Task: estimate the r2SCAN+D3(BJ) result for a sheet of Ga3In3SeTe5 in Cm (2-layer).
Answer: energy of cleavage 0.3 J m⁻²